DFT results

Calculations on the reaction In* + 3 F* + Si(CH3)3(OCH3)(g) → In vacancy + InF2(OCH3)(g) + SiF(CH3)3(g) at a top In atom (originally bonded to 6 F) on InF3(01-12) (1.17 nm² cell) with RPBE//r2SCAN+rVV10 (remark: r2SCAN+rVV10 missed its lab check on which materials etch) yield a ΔE_rxn per atom removed (overall reaction) of 3.03 eV. Calculations on the reaction Ni* + 2 F* + SiCl4(g) → Ni vacancy + NiFCl(g) + SiFCl3(g) at a top Ni atom (originally bonded to 5 F) on (110) NiF2 (periodic surface cell, 1.20 nm² in area) with HSE06-D3(BJ)//r2SCAN+rVV10 (remark: r2SCAN+rVV10 missed its lab check on which materials etch) yield a ΔE_rxn per atom removed (overall reaction) of 4.14 eV. Calculations on the reaction Al* + 3 F* + HBr(g) → Al vacancy + AlF2Br(g) + HF(g) at a top Al atom (originally bonded to 3 F and 3 O) on fluorinated α-Al2O3(0001), with 10.2 F per nm² (in a rebuilt form of the surface, 1.37 nm² cell) with rev-vdW-DF2//r2SCAN+rVV10 (remark: r2SCAN+rVV10 missed its lab check on which materials etch; the starting site has a lower form; the surface has many rebuilt forms, and lower ones may exist) yield a ΔE_rxn per atom removed (overall reaction) of 4.27 eV. Calculations on the reaction Sn* + 4 F* + Al(CH3)3(g) → Sn vacancy + SnF3(CH3)(g) + AlF(CH3)2(g) at a top Sn atom (originally bonded to 6 F) on (001) SnF4 (periodic surface cell, 1.65 nm² in area) with ωB97M-V//r2SCAN+rVV10 (remark: r2SCAN+rVV10 missed its lab check on which materials etch) yield a ΔE_rxn per atom removed (overall reaction) of 2.39 eV.